DFT results

With r2SCAN+rVV10, we obtain for the reaction Mo(NtBu)2(NMe2)2 → Mo(NtBu)2(NMe2)* + NMe2* (Mo(NtBu)2(NMe2)2 = bis(tert-butylimido)bis(dimethylamido)molybdenum) on bare W(110) (1.48 nm² cell) (remark: the saddle may be that of another motion) a d_TS(Mo–N) of the bond cleaved in the reaction of 3.36 angstrom and a lower limit on the imaginary-mode wavenumber at the TS of 51 cm^-1.

With PBE0-D3(BJ)//ωB97X-D3(BJ), we obtain for the gas-phase dissociative electron attachment e⁻ + GeMe3(OMe) → GeMe3 + OCH3⁻ (remark: not checked against measurements) an E_th (thermochemical, 0 K) of 2.42 eV.

With rev-vdW-DF2//r2SCAN+rVV10, we obtain for SF6 adsorbed on bare rutile TiO2(110) (coverage 0.87 per nm², intact) (remark: not checked against measurements; depends on the slab's thickness) an adsorption energy E_ads (negative = exothermic) of -0.32 eV.

Calculations on the point defect Sb_{Si} in beta-Si₃N₄ (q = -1, Sb relaxed off-site to a vacancy–interstitial-like geometry, no electron–phonon scattering, defect density 1e20 cm⁻³, T = 300 K, relaxation time approximation) with HSE06 (partly with r2SCAN force constants) + T-matrix and Boltzmann transport (remark: the same calculation in r2SCAN missed its lab check on dopants that give free carriers; the defect's scattering is probably a little low; this method makes the pure crystal's conductivity far too high) yield a phonon frequency f_50 at 50% of the accumulated κ_ph of 2.7 THz and a MFP below which phonons contribute 50% of the lattice thermal conductivity of 120 nm.

Calculations on a surface Si atom (bonded to 4 Ni and Si, and to I of the adsorbate; 0.1 Å above the adsorbate-free surface's top heavy atom) beside reacted SiH2I2 (split into SiH2 (on Ni and Si), I (on Ni) and I (on Si)) on clean (010) face of orthorhombic NiSi (Pnma, shortest axis b) (coverage 0.89 × 10¹⁴ cm⁻²) with RPBE ΔSCF on r2SCAN+rVV10 geometries (remark: its lab check passed, but had no case like this; the thin slab distorts; the surface is metastable, as it has a lower form; other products may be lower) yield a Si 2p3/2 BE (vs. E_F, one-point calibration to experiment) of 99.74 eV and a Si 2p3/2 CLS relative to the substrate component of 0.06 eV.

With PBEsol on HSE06 geometries, we obtain for the point defect Na_{Ga} in wurtzite GaN (charge -1, spin 1/2, about Cs symmetry, nucleus: Ga with 4 N at 1.93 to 1.95 Å, 1.95 Å from the atom with the most spin) a C_Q(⁶⁹Ga) of 11.3 MHz and an atomic spin population (Voronoi partitioning) of 0.000 electrons.

With LDA, we obtain for monoclinic Hf₀.₅Zr₀.₅O₂, space group P21/c, anion-doped with nitrogen (6.25% of anion sites) and containing 3.12% compensating oxygen vacancies (zero external stress, random alloy modelled by one Hf₁₆Zr₁₆O₅₈N₄ SQS) (remark: not checked against measurements) a pseudocubic short-axis length of 5.093 angstrom, a second-longest pseudocubic lattice parameter of 5.147 angstrom and a length of the longest pseudocubic cell edge of 5.255 angstrom.

With ωB97X-D3(BJ), we obtain for gaseous IrMe(CO)3⁺ (doublet, cation of: tricarbonyl(methyl)iridium) a zero-point vibrational energy of 1.693 eV.

Calculations on the gas-phase protolysis Nb((CH3)3CN)(N(CH3)2)3 + HCOOH → Nb((CH3)3CN)(N(CH3)2)2(HCOO) + HN(CH3)2 with PBE0-D3(BJ)//ωB97X-D3(BJ) (remark: the same calculation in ωB97M-V missed its lab check on transition metals' reaction enthalpies) yield an enthalpy of reaction at 298 K of -79.7 kJ mol⁻¹.

Calculations on V_O with added N near the a-SiO₂/a-InGaZnO₄ interface (model 2) (within non-crystalline InGaZnO₄, 1.3 Å from interface no. 2) with HSE06 (remark: one site in one model; this method missed its lab check) yield an isotropic 14N hyperfine splitting constant of the atom bearing the most spin density, in the 0 charge state of 29.1 MHz.

With r2SCAN+rVV10, we obtain for HfF₄ on amorphous HfO₂ with 6.7 OH/nm² (molecular adsorption, coverage 0.84 nm⁻²) (remark: one small patch, and a learned potential made the glass) a shortest bond from adsorbate F to surface Hf of 2.17 angstrom, a shortest bond from adsorbate Hf to surface O of 2.16 angstrom, a shortest O-H···F hydrogen bond length, from surface H to acceptor F of 1.81 angstrom and a largest Hf-F bond length change upon adsorption of 0.226 angstrom.

With r2SCAN+rVV10, we obtain for HfF₄ on Co(0001)-(1×1)-H with H in fcc hollow sites (molecular adsorption, coverage 1.19 nm⁻²) a net QTAIM charge of the adsorbate of -0.06 e, a change in surface work function due to the adsorbate of 0.43 eV and an absolute net spin population of the adsorbate from Hirshfeld analysis of 0.00 μB.

With ωB97X-D3(BJ), we obtain for the gas-phase reaction TaCl₅ + CH₃OH → Ta(CH₃O)Cl₄ + HCl an entropy of reaction at 298 K and 1 bar of -3.3 J/(mol K) and a ZPE contribution to the enthalpy of reaction of -9.4 kJ mol⁻¹.

Calculations on the gas-phase dissociation ScH(vinyl)2 → Sc(vinyl)2 + H with CCSD(T)//ωB97X-D3(BJ) (remark: not checked against measurements) yield a bond cleavage energy at 0 K of 3.31 eV.

With r2SCAN+rVV10, we obtain for thulium-doped HfO₂, monoclinic P21/c polymorph, 12.5% cation-site substitution, 3.12% of O sites vacant as compensation (zero external stress, random alloy modelled by one Hf₂₈Tm₄O₆₂ SQS) (remark: not checked against measurements) an ε_∞ (mean) of 4.46.

Calculations on the (V_{O} + V_{Si}) complex in sinoite (Si₂N₂O) (charge -3, spin 1/2, about C1 symmetry, nucleus: O with 2 Si at 1.63 Å, 3.75 Å from the atom with the most spin) with PBEsol on HSE06 geometries yield a ¹⁷O isotropic hyperfine coupling constant of -5.77 MHz, a ¹⁷O anisotropic hfi parameter (A∥ − a)/2 of -0.39 MHz, an e²qQ/h for ¹⁷O of -5.18 MHz and an atomic spin population (Voronoi partitioning) of 0.003 electrons.

Calculations on the aqueous cleavage of the Si-O bond of Si(CH3)3-OSi(OH)3 (a cluster model of a silylated oxide or low-k film) by HF2⁻ with NH4⁺ (with 3 extra waters treated explicitly, 1 mol L⁻¹ preassembled etchant, direct pathway involving no adduct) with LC-ωPBE-D3(BJ)/SMD//B3LYP-D4 (remark: this method missed its lab check) yield an effective activation Gibbs energy at 25 °C (maximum rise above the lowest preceding minimum, reactants included) of 81.5 kJ mol⁻¹ and a common logarithm of the transition-state theory (TST) rate per bond per second with 1 molar pre-associated etchant at 25 °C of -1.5.

Calculations on the band of the torsion of CH3 bonded to C (one mode per cell) at the reacting site after the step O-H* + Mo(NtBu)2(NMe2)2 → O-Mo(NtBu)2(NMe2)* + HNMe2 on α-cristobalite SiO2(101) with 4.9 single silanols per nm² (1.6 nm² cell) with r2SCAN+rVV10 (remark: not checked against measurements; the product may have lower forms) yield a per-cell infrared absorption intensity for light polarized normal to the surface of 0.0 km/mol.

With r2SCAN+rVV10, we obtain for F on Se's site in free-standing monolayer 1T-PtSe2 (remark: such values missed their lab check) a charge-state transition level (1+/0) referenced to the VBM of 0.58 eV, a charge-state transition level (1+/0) under the CBM of 0.99 eV, a vacuum-referenced (+1/0) charge transition level of -5.37 eV, a charge-state transition level (0/1-) referenced to the VBM of 1.56 eV, a charge-state transition level (0/1-) under the CBM of 0.02 eV and a vacuum-referenced (0/-1) charge transition level of -4.39 eV.

With r2SCAN + harmonic transition-state theory, we obtain for a •N=Si2 center near the Si₃N₄ interface with polar GaN surfaces (1.8 Å into the amorphous Si3N4 from interface 2, the N face, (000-1), of GaN against Si3N4, total charge 0, reaction: N-H → bare N + H on a nearby anion) (remark: one path at one site in one model; only H's modes are counted; no tunnelling; not checked against measurements) a forward kinetic isotope effect, k_H/k_D, at 125 °C of 3.8, a forward kinetic isotope effect, k_H/k_D, at 400 °C of 2.4, a reverse H/D kinetic isotope effect at 125 °C of 4.0 and a reverse H/D kinetic isotope effect at 400 °C of 2.4.

Calculations on V_O defect in amorphous In-Zn oxide, In/Zn = 2/1 (model 6 (168 atoms/cell)) with r2SCAN (remark: a learned potential made the glass; not checked against measurements; the RPA puts such levels lower in energy; the neutral vacancy may ionise in a larger cell) yield a trap depth below E_C of the (+2/0) level, with the energetically preferred site taken for each charge of -0.48 eV.

With r2SCAN ΔSCF on r2SCAN+rVV10 geometries, we obtain for a Si atom (bonded to 2 F, and to 2 Ru of the surface) of intact adsorbed SiF2 on pristine RuAl(110) (coverage 1.00 × 10¹⁴ cm⁻²) (remark: its lab check passed, but had no case like this) a Si 2p3/2 BE (vs. E_F, one-point calibration to experiment) of 100.31 eV.

With HSE06 ΔSCF on r2SCAN geometries, we obtain for an O atom (neighbours Ga at 1.87 Å (which has 4 O), Ga at 1.89 Å (4 O), Ga at 2.04 Å (4 O); 2.21 Å from the defect) at an O vacancy holding two H (charge 0; as two H on metals; the missing O was bonded to 2 In and 2 Ga; nearest metals Ga at 1.8 Å, In at 2.1 Å, Ga at 2.4 Å, In at 2.5 Å and In at 3.6 Å) in InGaZnO₄ (amorphous, quench rate = 270 K/ps) (remark: not checked against measurements; a learned potential made the glass) an O 1s core-level binding energy shift relative to the O average in the defect-free film of 0.65 eV.

With a mean-field microkinetic model on RPBE//rev-vdW-DF2 (worse than guessing on published processes), we obtain for Rh growth on the Rh(111) surface by thermal ALD with Rh(acac)3/O₂/CH₃OH cycles (doses: 10 Pa for 2 s then 100 Pa for 10 s then 100 Pa for 10 s, with 5 s purges, acac: acetylacetonate) (remark: this model missed its lab check; the model has no sink for the precursor's carbon, so any that stays limits growth; no growth of Rh, with solid RhO2 favoured; that may be false, as this functional puts deposition too far uphill) a net growth per cycle (GPC) of Rh at 100 °C of 0.00 atoms/nm², a net growth per cycle (GPC) of Rh at 200 °C of 0.00 atoms/nm² and a net growth per cycle (GPC) of Rh at 300 °C of 0.00 atoms/nm².